Relaxed structures from a DFT study of Al on In's site at the In core of the 30° Shockley partial in InP (F-43m)

They can include metastable forms and reference structures, such as a clean host or a free molecule. Learned potentials proposed many of the starting structures, and made any amorphous part.

The defect in the dipole's cell (AlIn287P288), relaxed in r2SCAN:
576
Lattice="22.3452 -20.4671 0.9988 21.172 20.4671 -0.9253 0 0 16.707" pbc="T T T"
P 13.006 9.793 -0.406
In 27.552 7.217 -0.257
P 27.515 9.773 -0.255
In 15.434 10.636 -0.274
In 29.916 10.622 -0.33
P 17.895 6.389 -0.227
P 25.146 6.372 -0.195
In 20.315 7.227 -0.192
P 20.285 9.783 -0.207
In 22.699 10.628 -0.203
P 15.465 13.198 -0.247
P 22.7 13.185 -0.162
In 17.89 14.045 -0.171
In 25.106 14.034 -0.197
In 25.238 3.817 -0.127
P 17.964 16.603 -0.076
P 25.131 16.59 -0.112
In 20.387 17.47 -0.054
In 15.86 0.442 0.034
In 22.945 0.415 0.024
P 13.523 -0.481 0.14
In 27.997 -2.978 0.233
In 13.549 -3.038 0.295
P 30.529 -7.225 0.392
P 32.972 -3.736 0.368
In 11.177 -6.574 0.487
In 32.948 -6.316 0.484
P 11.227 -4.057 0.496
P 8.741 -7.299 0.626
In 6.348 -3.009 0.741
In 35.406 -2.91 0.852
P 6.395 -0.444 0.875
In 4.061 0.469 0.996
P 42.96 -0.438 1.103
In 40.564 0.426 1.17
P 4.407 3.004 1.247
P 35.601 -0.372 1.282
In 6.859 3.834 1.306
P 6.922 6.391 1.422
In 35.886 3.889 1.543
P 9.977 -0.64 1.633
P 35.965 6.438 1.56
In 9.36 7.209 1.617
P 11.893 2.922 1.718
In 31.16 7.247 1.725
P 31.138 9.8 1.743
In 11.795 10.678 1.664
P 33.451 3.199 1.814
In 14.304 3.828 1.844
P 14.245 6.385 1.763
P 28.763 6.387 1.826
P 16.654 9.789 1.824
In 26.312 10.624 1.839
In 28.866 3.83 1.902
P 21.526 6.377 1.903
In 16.67 7.231 1.851
In 23.938 7.222 1.892
P 23.904 9.779 1.883
In 19.075 10.634 1.881
P 19.092 13.193 1.92
P 26.306 13.181 1.876
In 21.507 14.045 1.936
P 31.265 -0.443 1.974
P 19.187 2.976 1.953
P 26.46 2.974 1.967
In 21.602 3.822 1.968
P 21.566 16.603 2.03
In 23.977 17.469 2.002
P 24.183 -0.438 2.11
In 12.245 0.41 2.143
In 19.348 0.427 2.133
In 26.585 0.419 2.072
P 16.947 -0.428 2.185
P 19.525 -17.481 2.3
In 21.932 -16.618 2.251
P 22.005 -14.06 2.336
In 24.42 -13.209 2.342
In 21.996 -6.391 2.34
P 21.931 -3.835 2.263
In 17.102 -2.982 2.3
In 24.346 -2.989 2.27
In 33.495 0.694 2.339
In 17.196 -13.194 2.4
P 17.199 -10.64 2.428
P 24.445 -10.65 2.372
In 19.607 -9.794 2.377
In 26.866 -9.804 2.417
P 19.583 -7.238 2.359
P 26.857 -7.244 2.385
In 14.751 -6.41 2.449
P 14.708 -3.851 2.409
P 29.234 -3.832 2.355
In 31.652 -2.939 2.393
In 29.279 -6.39 2.46
In 9.964 -3.106 2.479
P 31.728 -10.682 2.561
In 12.374 -9.829 2.57
P 12.357 -7.278 2.612
P 34.163 -7.213 2.6
In 7.535 -6.442 2.718
In 36.596 -6.387 2.827
P 7.561 -3.889 2.778
In 7.826 0.429 2.805
P 36.653 -3.826 2.92
In 39.103 -3.005 3.018
P 2.974 -0.438 3.103
P 39.362 -0.456 3.239
In 0.585 0.436 3.163
In 36.971 0.38 3.351
P 8.135 2.93 3.378
P 37.095 2.962 3.573
In 10.593 3.727 3.745
P 10.585 6.311 3.728
In 34.743 7.225 3.667
Al 32.376 3.974 3.811
P 32.339 6.35 3.795
In 13.001 7.217 3.834
P 13.006 9.79 3.772
In 29.929 10.647 3.832
In 27.557 7.235 3.915
P 27.524 9.791 3.918
In 15.43 10.642 3.901
P 15.454 13.206 3.927
P 15.528 2.971 3.97
P 30.171 3.028 3.955
In 17.956 3.818 4.026
In 25.228 3.822 4.036
P 17.888 6.376 3.951
P 25.152 6.379 3.978
In 20.309 7.223 3.986
P 20.287 9.781 3.97
In 22.701 10.633 3.975
P 22.715 13.193 4.014
In 17.88 14.045 4.011
In 25.125 14.05 3.979
In 30.15 0.43 4.103
P 22.823 2.971 4.063
P 17.942 16.602 4.113
P 25.191 16.613 4.062
In 20.363 17.466 4.127
P 20.584 -0.438 4.207
P 27.759 -0.425 4.196
In 15.661 0.426 4.236
In 22.979 0.419 4.188
P 23.128 -17.473 4.338
In 25.549 -16.611 4.343
In 20.719 -2.991 4.346
In 18.313 -16.626 4.396
P 25.628 -14.054 4.435
In 20.795 -13.207 4.43
P 23.212 -7.238 4.436
In 18.372 -6.402 4.449
P 18.317 -3.845 4.38
P 25.575 -3.834 4.377
In 27.996 -2.973 4.418
P 13.222 -0.437 4.369
P 18.388 -14.063 4.474
In 28.053 -13.207 4.501
P 20.813 -10.646 4.463
P 28.091 -10.644 4.517
In 15.986 -9.819 4.527
In 23.228 -9.796 4.457
P 15.969 -7.262 4.519
In 25.632 -6.392 4.462
P 32.988 -3.722 4.541
In 13.476 -2.989 4.476
P 13.586 -10.691 4.623
In 30.519 -9.792 4.629
P 30.533 -7.219 4.567
In 11.115 -6.365 4.672
In 32.953 -6.307 4.658
P 11.059 -3.772 4.689
P 8.735 -7.265 4.797
In 6.435 -3.001 4.909
In 35.45 -2.952 5.021
P 6.74 -0.441 4.999
In 4.294 0.428 5.138
In 33.584 0.686 5.126
P 42.879 -0.441 5.292
In 40.488 0.43 5.371
P 4.444 2.983 5.413
P 35.824 -0.45 5.487
In 6.883 3.818 5.464
P 6.933 6.381 5.584
P 33.492 3.179 5.742
In 35.918 3.898 5.66
P 35.975 6.445 5.742
In 9.364 7.209 5.786
In 11.795 10.679 5.839
P 11.841 2.887 5.926
P 14.23 6.362 5.945
In 31.154 7.256 5.877
P 31.135 9.806 5.9
In 14.274 3.797 6.033
In 28.854 3.833 6.008
P 28.758 6.39 5.997
In 16.658 7.219 6.026
P 16.648 9.781 5.996
In 26.311 10.619 6.015
P 19.194 2.976 6.126
P 26.449 2.975 6.119
In 21.608 3.821 6.142
P 21.528 6.376 6.078
In 23.94 7.22 6.065
P 23.903 9.776 6.059
In 19.071 10.628 6.055
P 19.094 13.187 6.092
P 26.299 13.173 6.059
In 21.509 14.045 6.107
P 31.476 -0.367 6.184
P 21.573 16.604 6.194
In 23.983 17.478 6.159
P 16.969 -0.437 6.281
P 24.156 -0.441 6.3
In 19.364 0.425 6.267
In 26.547 0.421 6.269
In 21.917 -16.615 6.431
P 21.928 -3.837 6.448
P 19.506 -17.478 6.477
P 21.999 -14.056 6.514
In 24.413 -13.198 6.52
P 24.446 -10.64 6.548
P 19.581 -7.236 6.543
In 21.994 -6.392 6.52
P 14.71 -3.861 6.534
P 29.264 -3.807 6.529
In 17.102 -2.99 6.454
In 24.342 -2.991 6.451
In 17.204 -13.188 6.574
P 17.201 -10.635 6.612
In 19.609 -9.792 6.556
In 26.869 -9.793 6.596
P 26.868 -7.232 6.561
In 14.757 -6.417 6.605
In 29.292 -6.371 6.635
In 31.685 -2.894 6.568
In 12.103 0.402 6.564
P 31.729 -10.683 6.735
In 12.373 -9.836 6.701
P 12.36 -7.285 6.697
P 34.161 -7.214 6.775
In 7.529 -6.457 6.906
In 9.927 -3.106 6.918
In 36.594 -6.394 7.016
P 7.528 -3.909 7
P 36.644 -3.836 7.124
In 39.084 -2.99 7.208
P 3.004 -0.427 7.19
In 7.681 0.447 7.233
In 0.607 0.437 7.279
P 39.307 -0.438 7.462
In 36.915 0.456 7.608
P 8.09 2.966 7.582
P 9.932 -0.631 7.743
P 37.069 3.012 7.747
In 34.761 7.281 7.842
In 10.561 3.746 7.942
In 32.369 3.905 7.917
P 10.575 6.325 7.907
P 13.005 9.793 7.947
P 32.354 6.458 7.961
In 12.997 7.22 8.01
In 29.916 10.621 8.002
P 15.557 2.976 8.142
P 30.005 3.003 8.124
P 17.895 6.39 8.126
In 27.552 7.215 8.095
P 20.285 9.783 8.147
P 27.515 9.771 8.095
In 15.434 10.635 8.078
P 15.465 13.197 8.103
In 30.179 0.456 8.213
P 22.825 2.969 8.239
In 17.971 3.837 8.197
In 25.237 3.817 8.208
P 25.146 6.372 8.155
In 20.315 7.228 8.161
In 22.699 10.628 8.151
P 22.699 13.185 8.192
In 17.89 14.044 8.182
In 25.105 14.034 8.156
P 25.13 16.59 8.241
P 27.786 -0.433 8.343
P 17.964 16.602 8.277
In 20.387 17.471 8.299
P 20.538 -0.431 8.392
In 15.86 0.442 8.387
In 22.944 0.415 8.374
P 23.134 -17.474 8.503
In 25.557 -16.614 8.501
In 20.704 -2.983 8.523
P 13.523 -0.482 8.492
In 18.306 -16.619 8.576
P 25.631 -14.057 8.6
In 20.796 -13.206 8.61
P 20.816 -10.647 8.64
In 23.23 -9.798 8.636
P 23.215 -7.24 8.612
In 18.363 -6.389 8.629
In 25.634 -6.393 8.637
P 18.296 -3.832 8.559
P 25.578 -3.837 8.552
In 13.549 -3.038 8.647
In 27.998 -2.977 8.588
P 18.388 -14.059 8.653
In 28.059 -13.22 8.668
P 28.091 -10.655 8.69
In 15.984 -9.795 8.706
P 15.956 -7.238 8.701
P 30.529 -7.225 8.744
P 32.976 -3.737 8.721
P 13.575 -10.629 8.801
In 30.517 -9.799 8.804
In 11.178 -6.575 8.837
In 32.949 -6.317 8.836
P 11.228 -4.058 8.848
P 8.741 -7.3 8.97
In 6.347 -3.009 9.094
In 35.416 -2.924 9.204
P 6.393 -0.444 9.229
In 4.059 0.469 9.35
P 42.96 -0.438 9.456
In 40.565 0.427 9.523
P 35.618 -0.393 9.637
P 4.404 3.004 9.602
In 6.857 3.834 9.661
P 6.921 6.391 9.775
In 35.919 3.886 9.873
P 35.968 6.437 9.913
P 9.977 -0.641 9.986
P 33.513 3.129 10.023
In 9.359 7.208 9.97
In 11.795 10.676 10.017
P 11.894 2.922 10.072
P 14.245 6.385 10.117
In 31.148 7.283 10.057
P 31.132 9.829 10.085
In 14.305 3.828 10.198
In 28.831 3.826 10.237
P 28.763 6.385 10.18
In 16.67 7.231 10.205
In 23.939 7.221 10.245
P 16.653 9.79 10.177
P 23.906 9.778 10.236
In 19.075 10.634 10.235
In 26.314 10.624 10.191
P 26.307 13.18 10.229
P 31.265 -0.453 10.333
P 19.189 2.977 10.305
P 26.432 2.969 10.308
In 21.605 3.822 10.318
P 21.526 6.377 10.256
P 19.091 13.193 10.274
In 21.506 14.045 10.29
In 26.577 0.415 10.423
P 21.565 16.603 10.385
In 23.976 17.469 10.356
P 16.948 -0.426 10.537
P 24.176 -0.441 10.461
In 12.245 0.41 10.495
In 19.349 0.428 10.485
P 19.514 -17.48 10.647
In 21.924 -16.619 10.603
P 21.929 -3.837 10.616
In 24.343 -2.992 10.622
P 22.002 -14.061 10.689
In 24.418 -13.211 10.695
P 24.443 -10.652 10.725
In 19.609 -9.794 10.73
P 19.584 -7.237 10.712
P 26.856 -7.247 10.738
In 21.995 -6.392 10.692
P 29.233 -3.838 10.709
In 17.103 -2.98 10.652
In 31.653 -2.95 10.746
In 33.508 0.667 10.686
In 17.198 -13.193 10.752
P 17.201 -10.638 10.781
In 26.864 -9.806 10.77
In 14.753 -6.405 10.802
In 29.278 -6.394 10.813
P 14.709 -3.847 10.762
In 9.964 -3.108 10.831
P 31.727 -10.683 10.914
In 12.376 -9.821 10.921
P 12.358 -7.271 10.964
P 34.163 -7.216 10.953
In 7.537 -6.446 11.067
P 7.561 -3.892 11.129
In 36.598 -6.396 11.182
In 7.826 0.429 11.159
P 36.658 -3.837 11.275
In 39.104 -3.007 11.373
P 2.973 -0.438 11.457
In 0.583 0.437 11.518
P 39.369 -0.458 11.593
In 36.978 0.375 11.706
P 8.135 2.929 11.732
P 37.09 2.96 11.928
In 34.773 7.267 12.019
In 10.593 3.727 12.099
P 10.584 6.311 12.081
P 32.346 6.509 12.149
P 13.005 9.79 12.126
In 32.38 3.979 12.161
In 13.001 7.216 12.187
In 29.927 10.655 12.185
P 15.53 2.972 12.323
P 30.036 2.965 12.314
P 17.889 6.376 12.305
P 25.153 6.379 12.331
In 20.31 7.222 12.34
In 27.558 7.235 12.269
P 20.288 9.781 12.323
P 27.525 9.791 12.272
In 15.431 10.641 12.256
In 22.703 10.632 12.328
P 15.454 13.204 12.285
In 25.127 14.049 12.332
P 22.819 2.97 12.416
In 17.96 3.819 12.38
In 25.222 3.822 12.39
P 22.716 13.192 12.367
In 17.88 14.044 12.365
P 25.192 16.612 12.415
P 27.731 -0.452 12.549
In 22.977 0.419 12.541
In 30.121 0.386 12.459
P 17.942 16.602 12.469
In 20.363 17.466 12.482
P 20.582 -0.437 12.56
In 15.662 0.427 12.589
P 23.121 -17.472 12.691
In 25.544 -16.612 12.696
P 18.318 -3.84 12.734
P 25.563 -3.847 12.731
In 20.721 -2.989 12.699
P 13.222 -0.434 12.722
In 18.309 -16.629 12.751
P 18.387 -14.065 12.828
P 25.626 -14.055 12.788
In 20.794 -13.209 12.784
P 20.812 -10.649 12.817
In 23.226 -9.801 12.811
P 23.207 -7.243 12.789
In 18.378 -6.394 12.803
In 25.627 -6.402 12.815
In 13.476 -2.986 12.829
In 27.983 -2.994 12.771
In 28.051 -13.208 12.855
P 28.09 -10.646 12.87
In 16.001 -9.8 12.881
P 15.975 -7.248 12.873
P 30.533 -7.222 12.921
P 32.99 -3.728 12.895
P 13.602 -10.656 12.977
In 30.518 -9.795 12.983
In 11.115 -6.361 13.026
In 32.952 -6.311 13.012
P 11.059 -3.769 13.043
P 8.734 -7.259 13.151
In 6.437 -3.005 13.261
In 35.455 -2.967 13.375
P 6.739 -0.443 13.352
In 4.294 0.427 13.491
In 33.594 0.661 13.487
P 42.879 -0.441 13.648
In 40.489 0.43 13.728
P 35.838 -0.469 13.839
P 4.443 2.982 13.766
In 6.882 3.817 13.817
P 6.932 6.38 13.938
In 35.945 3.894 14.036
P 35.977 6.443 14.095
In 9.364 7.209 14.139
P 33.558 3.107 14.239
In 11.794 10.678 14.193
P 11.842 2.888 14.279
P 14.23 6.362 14.298
In 31.141 7.293 14.254
P 31.129 9.836 14.266
In 14.276 3.797 14.386
In 28.82 3.831 14.382
P 21.529 6.376 14.433
P 28.758 6.39 14.352
In 16.658 7.219 14.38
In 23.941 7.219 14.421
P 16.649 9.78 14.351
P 23.905 9.775 14.413
In 19.072 10.627 14.409
In 26.313 10.619 14.37
P 19.095 13.186 14.446
P 26.3 13.173 14.413
P 31.47 -0.381 14.532
P 19.197 2.977 14.482
P 26.423 2.97 14.484
In 21.612 3.821 14.501
In 21.509 14.044 14.46
P 21.574 16.603 14.548
In 23.984 17.477 14.512
P 16.97 -0.435 14.635
In 19.365 0.426 14.622
In 26.538 0.416 14.623
P 24.148 -0.446 14.654
P 19.498 -17.478 14.837
In 21.911 -16.616 14.787
P 21.925 -3.839 14.802
In 17.102 -2.988 14.809
In 24.338 -2.995 14.805
P 21.997 -14.058 14.868
In 17.205 -13.189 14.929
In 24.411 -13.2 14.874
P 24.444 -10.642 14.902
In 19.61 -9.793 14.911
P 19.581 -7.237 14.897
P 26.865 -7.236 14.915
In 21.993 -6.394 14.875
P 14.71 -3.857 14.889
P 29.258 -3.815 14.882
In 31.68 -2.905 14.921
In 12.104 0.403 14.918
P 17.203 -10.635 14.966
In 26.867 -9.797 14.95
In 14.758 -6.412 14.96
In 29.29 -6.377 14.989
P 31.728 -10.684 15.089
In 12.375 -9.827 15.057
P 12.36 -7.277 15.053
P 34.16 -7.215 15.13
In 7.531 -6.46 15.264
In 9.927 -3.105 15.272
In 36.593 -6.395 15.373
P 7.53 -3.911 15.354
P 36.641 -3.837 15.487
P 3.005 -0.427 15.545
In 39.081 -2.99 15.563
In 0.608 0.437 15.634
In 7.682 0.446 15.585
P 39.305 -0.438 15.818
P 8.09 2.966 15.934
In 36.913 0.459 15.961
P 9.933 -0.631 16.097
P 37.071 3.013 16.135
In 34.761 7.281 16.194
In 10.561 3.747 16.295
In 32.37 3.905 16.348
P 10.575 6.325 16.26
P 32.354 6.457 16.315
In 12.997 7.22 16.364
P 15.557 2.976 16.496
P 30.002 3.001 16.48
In 30.176 0.454 16.56
P 22.826 2.969 16.602
In 17.972 3.837 16.551
P 20.538 -0.431 16.747
P 27.783 -0.435 16.694
P 23.135 -17.474 16.856
In 18.308 -16.619 16.946
In 25.558 -16.614 16.853
P 18.296 -3.832 16.913
P 25.577 -3.837 16.905
In 20.704 -2.983 16.878
P 18.388 -14.059 17.009
P 25.631 -14.057 16.954
In 20.796 -13.206 16.965
In 28.059 -13.22 17.022
P 28.091 -10.655 17.045
P 20.816 -10.647 16.995
In 23.23 -9.798 16.99
P 23.215 -7.24 16.966
In 18.363 -6.389 16.982
In 25.633 -6.394 16.991
In 15.985 -9.795 17.058
P 15.956 -7.238 17.054
P 13.575 -10.629 17.154
In 30.517 -9.798 17.158
